First-principles data

Task: estimate the LDA result for a neutral Se vacancy (site 1 of 3) in Pb5SnSe3Te3 (space group Cm) (36-atom cell, from the pure elements) (remark: doubtful: it includes the strain energy of another functional's geometry).
Answer: ΔEf 2.41 eV

Q: What does TM give for Ge at the Sn position in Sn2GaAg (space group P4/mmm) (with 25% germanium)?
A: The near-Fermi-level density of states (DOS, window half-width ≈ 0.4 eV) is 0.368 states/eV per atom.

Task: estimate the MACE-MPA-0 (machine-learned potential) result for NiNb4 (space group Fmmm) (remark: without LO-TO splitting).
Answer: ω_max(Γ) 190 cm⁻¹

Task: estimate the HSE result for AlGeTe3 (space group Cmc2_1) (remark: doubtful: it includes the strain energy of another functional's geometry).
Answer: formation enthalpy -0.23 eV/atom

Q: What does HSE give for Sr2TeBr2(11-20) (space group P-3m1) (9.5 Å thin film)?
A: The ⟨dNN⟩ is 3.019 Å, the film thickness t from the outermost nuclear positions is 7.378 Å and the smallest interatomic separation is 2.939 Å.

Task: estimate the PET-MAD-S 1.6 (machine-learned potential) result for ZnInPSe (space group R3m).
Answer: B0 61 GPa

Q: What does HSEsol give for Co3ZrSc2(101) (space group P4/mmm) (11.8 Å thin film) (remark: doubtful: it includes the strain energy of another functional's geometry)?
A: The E_surf is 2.35 J/m^2.

Task: estimate the GGA-PBEsol result for CoCu (space group P4/nmm).
Answer: total magnetic moment per atom 0.81 μB per atom

Task: estimate the r²SCAN result for a neutral Ag vacancy in Sc4AuAg2In (space group R-3m) (32-atom cell).
Answer: near-Fermi-level density of states (DOS, window half-width ≈ 0.4 eV) 0.780 states/eV per atom

Task: estimate the HSE12s result for Br at the B position in AlB2-type NbB2 (space group P6/mmm) (with 25% bromine).
Answer: near-Fermi-level density of states (DOS, window half-width ≈ 0.4 eV) 0.399 states/eV per atom

Task: estimate the HISS result for the (010) surface of LuB2C (space group Pbam) (13.5 Å film).
Answer: near-Fermi-level density of states (DOS, window half-width ≈ 0.2 eV) 0.142 states/eV per atom

Task: estimate the HSE result for BiHfMg(100) (space group P4/nmm) (4.3 Å thin film).
Answer: work function Φ 3.75 eV